{"formula": "α-cristobalite SiO2(101) with 4.9 single silanols per nm²", "case": "band of the In-O stretch of O bonded to Hf and In (one mode per cell) at the reacting site after the step Hf-O-H* + InMe3 → Hf-O-InMe2* + CH4 (earlier: HfCl4 binds at O-H and loses Cl as HCl, then H2O replaces the grafted group's Cl with OH, releasing HCl (three times)), 1.6 nm² cell", "xc": "rev-vdW-DF2", "remark": "the product may have lower forms", "average length of the bonds undergoing the stretching vibration [Å]": 2.174}
{"formula": "gas-phase proton-transfer reaction MoOCl₃F + HF → MoOCl₂F₂ + HCl", "xc": "r2SCAN-D4//ωB97X-D3(BJ)", "remark": "the same calculation in ωB97M-V missed its lab check on activation energies", "activation enthalpy ΔH‡ at 298 K for the singlet pathway from isolated reactants [kJ/mol]": 10.0}
{"formula": "decomposition of adsorbed (CH₃)₂NNH₂ to adsorbed N(CH₃)₂ and adsorbed NH₂ on Ru(0001) with 9.8 preadsorbed O atoms per nm²", "case": "surface cell area 1.02 nm²", "xc": "r2SCAN+rVV10//rev-vdW-DF2", "remark": "the same calculation in rev-vdW-DF2 missed its lab check on clean surfaces' barriers", "energy barrier for the surface reaction from the adsorbed initial state [eV]": 0.84, "change in transition-state energy from the clean surface, with both energies relative to the gas [eV]": 0.10}
{"formula": "divanadium nitride", "sg": "No. 162", "case": "vacancy-mediated migration of Si, substituting for V, as a complex with a vacant V site", "xc": "RPBE on r2SCAN geometries", "remark": "not checked against measurements", "solute–vacancy binding enthalpy at 0 K (positive when the pair is bound) [eV]": 0.59}